Relaxed structures from a DFT study of Cr at the (11-24)[1-100] symmetric tilt grain boundary in hcp Ru

They can include metastable forms and reference structures, such as a clean host or a free molecule. Learned potentials proposed many of the starting structures, and made any amorphous part.

A slab (Ru120, net moment 1.9 μB), relaxed in r2SCAN with the first 20 atoms held:
120
Lattice="4.6836 -6.8859 0 4.6836 6.8859 0 0 0 37.31" pbc="T T F"
Ru 4.282 -0.715 16.455
Ru 2.748 2.728 16.455
Ru 7.431 2.728 16.455
Ru 4.282 6.171 16.455
Ru 5.079 -5.176 17.073
Ru 1.951 -1.733 17.073
Ru 6.635 -1.733 17.073
Ru 5.079 1.71 17.073
Ru 4.288 -2.728 18.237
Ru 2.741 0.715 18.237
Ru 7.425 0.715 18.237
Ru 4.289 4.158 18.237
Ru 5.077 -5.18 19.399
Ru 1.953 -1.737 19.399
Ru 6.638 -1.737 19.399
Ru 5.076 1.706 19.399
Ru 4.279 -0.718 20.015
Ru 2.751 2.725 20.015
Ru 7.434 2.725 20.015
Ru 4.279 6.168 20.015
Ru 2.737 1.694 6.521
Ru 7.444 1.72 6.529
Ru 4.302 5.191 6.501
Ru 5.078 -6.186 7.233
Ru 1.932 -2.82 7.279
Ru 6.687 -2.775 7.329
Ru 5.042 0.733 7.276
Ru 4.322 -3.804 8.005
Ru 2.744 -0.37 8.029
Ru 7.388 -0.368 8
Ru 4.302 3.096 7.98
Ru 5.049 -1.421 8.808
Ru 1.946 1.997 8.881
Ru 6.616 1.988 8.884
Ru 5.085 5.464 8.872
Ru 4.295 -5.933 9.683
Ru 2.743 -2.511 9.689
Ru 7.426 -2.516 9.716
Ru 4.294 0.928 9.698
Ru 5.076 -3.569 10.534
Ru 1.963 -0.135 10.541
Ru 6.632 -0.138 10.54
Ru 5.066 3.323 10.543
Ru 4.297 -1.187 11.354
Ru 2.736 2.248 11.378
Ru 7.418 2.243 11.367
Ru 4.296 5.704 11.371
Ru 5.084 -5.686 12.213
Ru 1.948 -2.251 12.211
Ru 6.626 -2.247 12.22
Ru 5.087 1.198 12.219
Ru 4.299 -3.31 13.049
Ru 2.73 0.122 13.045
Ru 7.411 0.131 13.053
Ru 4.301 3.57 13.05
Ru 5.074 -0.923 13.897
Ru 1.956 2.521 13.901
Ru 6.638 2.521 13.903
Ru 5.078 5.965 13.898
Ru 4.259 -5.43 14.676
Ru 2.77 -1.987 14.675
Ru 7.455 -1.986 14.681
Ru 4.259 1.459 14.678
Ru 5.048 -3.055 15.613
Ru 1.984 0.388 15.611
Ru 6.666 0.386 15.611
Ru 5.049 3.832 15.616
Ru 5.046 -3.054 20.855
Ru 1.984 0.389 20.855
Ru 6.668 0.389 20.855
Ru 5.046 3.831 20.857
Ru 4.258 -5.437 21.797
Ru 2.772 -1.993 21.794
Ru 7.454 -1.995 21.796
Ru 4.26 1.448 21.796
Ru 5.075 -0.932 22.576
Ru 1.955 2.511 22.576
Ru 6.641 2.509 22.581
Ru 5.077 5.954 22.574
Ru 4.302 -3.32 23.431
Ru 2.727 0.125 23.426
Ru 7.41 0.122 23.43
Ru 4.304 3.57 23.427
Ru 5.083 -5.682 24.245
Ru 1.948 -2.242 24.245
Ru 6.63 -2.24 24.242
Ru 5.082 1.205 24.246
Ru 4.293 -1.2 25.108
Ru 2.735 2.244 25.104
Ru 7.419 2.247 25.113
Ru 4.295 5.697 25.103
Ru 5.076 -3.58 25.938
Ru 1.951 -0.137 25.94
Ru 6.638 -0.137 25.94
Ru 5.079 3.309 25.939
Ru 4.303 -5.959 26.777
Ru 2.731 -2.517 26.779
Ru 7.418 -2.52 26.765
Ru 4.295 0.937 26.769
Ru 5.068 -1.433 27.597
Ru 1.956 2 27.593
Ru 6.63 1.993 27.617
Ru 5.085 5.441 27.602
Ru 2.741 -0.396 28.446
Ru 4.289 -3.828 28.453
Ru 7.431 -0.383 28.457
Ru 4.289 3.045 28.454
Ru 5.054 -6.196 29.319
Ru 1.974 -2.762 29.332
Ru 6.616 -2.759 29.26
Ru 5.043 0.695 29.317
Ru 4.308 -1.698 30.048
Ru 7.413 1.733 30.075
Ru 2.732 1.79 30.121
Ru 4.323 5.187 30.111
Ru 5.103 -4.097 30.831
Ru 6.653 -0.665 30.835
Ru 1.96 -0.649 30.817
Ru 5.029 2.795 30.831
Ru 2.759 3.851 31.611

A slab (CrRu119, net moment 9.4 μB), relaxed in r2SCAN with the first 20 atoms held:
120
Lattice="4.6836 -6.8859 0 4.6836 6.8859 0 0 0 37.31" pbc="T T F"
Ru 4.282 -0.715 16.455
Ru 2.748 2.728 16.455
Ru 7.431 2.728 16.455
Ru 4.282 6.171 16.455
Ru 5.079 -5.176 17.073
Ru 1.951 -1.733 17.073
Ru 6.635 -1.733 17.073
Ru 5.079 1.71 17.073
Ru 4.288 -2.728 18.237
Ru 2.741 0.715 18.237
Ru 7.425 0.715 18.237
Ru 4.289 4.158 18.237
Ru 5.077 -5.18 19.399
Ru 1.953 -1.737 19.399
Ru 6.638 -1.737 19.399
Ru 5.076 1.706 19.399
Ru 4.279 -0.718 20.015
Ru 2.751 2.725 20.015
Ru 7.434 2.725 20.015
Ru 4.279 6.168 20.015
Cr 4.25 -1.726 6.375
Ru 2.752 1.703 6.5
Ru 7.43 1.719 6.507
Ru 4.299 5.177 6.491
Ru 5.068 -6.205 7.249
Ru 1.941 -2.805 7.272
Ru 6.689 -2.779 7.295
Ru 5.054 0.729 7.259
Ru 4.326 -3.816 7.983
Ru 2.717 -0.363 8.004
Ru 7.393 -0.369 7.985
Ru 4.302 3.086 7.982
Ru 5.077 -1.424 8.844
Ru 1.945 2.01 8.87
Ru 6.629 1.997 8.878
Ru 5.084 5.459 8.867
Ru 4.295 -5.945 9.692
Ru 2.743 -2.509 9.686
Ru 7.422 -2.51 9.711
Ru 4.293 0.927 9.692
Ru 5.073 -3.569 10.533
Ru 6.64 -0.132 10.541
Ru 5.072 3.314 10.542
Ru 1.958 -0.134 10.551
Ru 4.294 -1.189 11.365
Ru 2.735 2.248 11.368
Ru 7.418 2.244 11.364
Ru 4.297 5.698 11.366
Ru 5.086 -5.689 12.215
Ru 1.948 -2.25 12.21
Ru 6.627 -2.247 12.218
Ru 5.086 1.195 12.215
Ru 2.73 0.127 13.05
Ru 4.301 3.569 13.048
Ru 4.301 -3.311 13.052
Ru 7.412 0.132 13.054
Ru 5.075 -0.922 13.901
Ru 1.955 2.521 13.9
Ru 6.638 2.521 13.9
Ru 5.076 5.964 13.899
Ru 4.259 -5.43 14.676
Ru 2.77 -1.987 14.675
Ru 7.456 -1.987 14.679
Ru 4.258 1.458 14.677
Ru 5.048 -3.056 15.613
Ru 1.983 0.387 15.612
Ru 6.666 0.387 15.611
Ru 5.048 3.832 15.614
Ru 5.047 -3.054 20.855
Ru 1.984 0.389 20.855
Ru 6.668 0.389 20.855
Ru 5.046 3.832 20.855
Ru 4.259 -5.437 21.796
Ru 2.771 -1.994 21.796
Ru 7.455 -1.994 21.796
Ru 4.259 1.449 21.796
Ru 5.075 -0.932 22.577
Ru 1.956 2.511 22.578
Ru 6.64 2.511 22.577
Ru 5.075 5.954 22.577
Ru 4.304 -3.317 23.427
Ru 2.726 0.127 23.426
Ru 7.41 0.126 23.426
Ru 4.304 3.569 23.427
Ru 5.084 -5.683 24.243
Ru 1.946 -2.24 24.243
Ru 6.63 -2.24 24.243
Ru 5.084 1.203 24.243
Ru 4.295 -1.197 25.111
Ru 2.736 2.245 25.111
Ru 7.42 2.245 25.111
Ru 4.295 5.688 25.111
Ru 5.077 -3.579 25.938
Ru 1.952 -0.136 25.939
Ru 6.636 -0.136 25.939
Ru 5.077 3.307 25.938
Ru 4.3 -5.955 26.77
Ru 2.729 -2.512 26.77
Ru 7.413 -2.512 26.77
Ru 4.3 0.931 26.77
Ru 5.08 -1.441 27.603
Ru 1.95 2.002 27.603
Ru 6.634 2.002 27.603
Ru 5.08 5.444 27.603
Ru 4.288 -3.831 28.452
Ru 2.743 -0.389 28.452
Ru 7.426 -0.389 28.452
Ru 4.288 3.055 28.452
Ru 5.058 -6.191 29.32
Ru 1.971 -2.748 29.32
Ru 6.654 -2.748 29.32
Ru 5.058 0.695 29.32
Ru 4.313 -1.701 30.048
Ru 2.717 1.742 30.047
Ru 7.4 1.742 30.047
Ru 4.313 5.185 30.048
Ru 5.083 -4.108 30.817
Ru 1.948 -0.663 30.817
Ru 6.632 -0.663 30.817
Ru 5.083 2.778 30.817

A slab (CrRu119, net moment 6 μB), relaxed in r2SCAN with the first 20 atoms held:
120
Lattice="4.6836 -6.8859 0 4.6836 6.8859 0 0 0 37.31" pbc="T T F"
Ru 4.282 -0.715 16.455
Ru 2.748 2.728 16.455
Ru 7.431 2.728 16.455
Ru 4.282 6.171 16.455
Ru 5.079 -5.176 17.073
Ru 1.951 -1.733 17.073
Ru 6.635 -1.733 17.073
Ru 5.079 1.71 17.073
Ru 4.288 -2.728 18.237
Ru 2.741 0.715 18.237
Ru 7.425 0.715 18.237
Ru 4.289 4.158 18.237
Ru 5.077 -5.18 19.399
Ru 1.953 -1.737 19.399
Ru 6.638 -1.737 19.399
Ru 5.076 1.706 19.399
Ru 4.279 -0.718 20.015
Ru 2.751 2.725 20.015
Ru 7.434 2.725 20.015
Ru 4.279 6.168 20.015
Ru 4.295 -1.704 6.496
Ru 7.39 1.572 6.521
Ru 2.758 1.679 6.504
Ru 4.211 5.251 6.512
Ru 5.046 -6.194 7.246
Ru 5.085 0.688 7.237
Ru 1.966 -2.785 7.277
Ru 6.656 -2.743 7.262
Ru 4.292 -3.813 7.974
Ru 2.713 -0.376 7.99
Cr 7.428 -0.396 8.017
Ru 4.314 3.085 7.978
Ru 5.088 -1.44 8.857
Ru 1.944 2.005 8.863
Ru 6.635 2.005 8.885
Ru 5.085 5.436 8.86
Ru 4.292 -5.95 9.703
Ru 2.737 -2.51 9.697
Ru 7.426 -2.509 9.696
Ru 4.295 0.934 9.699
Ru 5.069 -3.566 10.537
Ru 1.956 -0.132 10.539
Ru 6.643 -0.127 10.545
Ru 5.07 3.315 10.539
Ru 4.295 -1.19 11.359
Ru 2.732 2.249 11.363
Ru 7.421 2.243 11.367
Ru 4.293 5.699 11.363
Ru 5.087 -5.689 12.219
Ru 1.944 -2.248 12.214
Ru 6.627 -2.248 12.213
Ru 5.082 1.198 12.219
Ru 4.302 -3.311 13.049
Ru 4.302 3.571 13.047
Ru 2.729 0.132 13.052
Ru 7.412 0.13 13.055
Ru 5.074 -0.922 13.897
Ru 1.956 2.519 13.898
Ru 6.639 2.518 13.897
Ru 5.075 5.961 13.899
Ru 4.259 -5.432 14.674
Ru 2.771 -1.99 14.674
Ru 7.455 -1.988 14.677
Ru 4.257 1.458 14.678
Ru 5.049 -3.056 15.612
Ru 1.983 0.387 15.613
Ru 6.666 0.386 15.613
Ru 5.047 3.831 15.613
Ru 5.046 -3.054 20.855
Ru 1.984 0.388 20.855
Ru 6.667 0.389 20.855
Ru 5.046 3.832 20.855
Ru 4.259 -5.436 21.796
Ru 2.771 -1.994 21.796
Ru 7.455 -1.994 21.796
Ru 4.259 1.449 21.796
Ru 5.075 -0.932 22.577
Ru 1.956 2.512 22.577
Ru 6.639 2.512 22.577
Ru 5.075 5.954 22.577
Ru 4.304 -3.316 23.426
Ru 2.726 0.127 23.427
Ru 7.41 0.126 23.426
Ru 4.304 3.569 23.426
Ru 5.084 -5.683 24.243
Ru 1.946 -2.24 24.243
Ru 6.63 -2.24 24.243
Ru 5.084 1.203 24.243
Ru 4.294 -1.197 25.111
Ru 2.736 2.245 25.111
Ru 7.42 2.245 25.111
Ru 4.294 5.688 25.111
Ru 5.077 -3.579 25.938
Ru 1.952 -0.136 25.939
Ru 6.636 -0.136 25.939
Ru 5.077 3.307 25.938
Ru 4.3 -5.955 26.77
Ru 2.729 -2.512 26.77
Ru 7.413 -2.512 26.77
Ru 4.3 0.931 26.77
Ru 5.08 -1.441 27.603
Ru 1.95 2.002 27.603
Ru 6.633 2.002 27.603
Ru 5.08 5.445 27.603
Ru 4.287 -3.831 28.452
Ru 2.743 -0.389 28.452
Ru 7.426 -0.389 28.452
Ru 4.287 3.055 28.452
Ru 5.058 -6.191 29.32
Ru 1.971 -2.748 29.32
Ru 6.654 -2.748 29.32
Ru 5.058 0.695 29.32
Ru 4.313 -1.701 30.048
Ru 2.717 1.742 30.047
Ru 7.4 1.742 30.047
Ru 4.312 5.185 30.048
Ru 5.083 -4.108 30.817
Ru 1.948 -0.663 30.817
Ru 6.631 -0.663 30.817
Ru 5.083 2.778 30.817
